compound  symmetry  system  experimental value  theory  result
PdIrLa2  Amm2  -  -  PET-MAD-S 1.6 (machine-learned potential)  volume 24.1 Å³/atom
Pt2AuAg8  C2/m  (001) surface, 6.1 Å film  -  DFT (r2SCAN)  average distance from each atom to its closest neighbor 2.772 Å; vertical distance between the film's topmost and bottommost nuclei 5.412 Å; minimum distance between any two atoms 2.738 Å
Ni2Pd9Mn  P4/mmm  neutral point defect Mn_Pd (site 1 of 4), calculated in a cell of 48 atoms  -  DFT (r2SCAN)  max. atomic spin moment m_s 4.184 Bohr magnetons
WPt6Ni  P4/mmm  neutral H interstitial, 32-atom cell, from the pure elements  -  DFT (PBEsol)  defect formation energy 0.20 eV
Sc2SeS(11-20)  R3m  5.5 Å slab  -  hybrid DFT (HSE06)  calculated energy band gap 0.00 eV
Ga3Pt2Sc3  -  thin film exposing the (10-10) face, thickness ≈ 12 Å, indices referred to the ordered cell, Ir substituted for the outermost Pt  -  hybrid DFT (HSE06)  calculated energy band gap 0.00 eV
K2TlAsCl6  R3  Rb substituting for K (site 1 of 2), 1 in 6  -  DFT (r2SCAN)  substitutional energy -0.08 eV
monoclinic gallium(III) sulfide  Cc  point defect As_S (site 1 of 3), 1-in-24 replacement  undoped Ga2S3 (Cc): band gap 3.2 eV  optB88-vdW  calculated largest spacing between adjacent energy levels near the Fermi level 1.405 eV; calculated highest occupied to lowest unoccupied eigenvalue gap 0.162 eV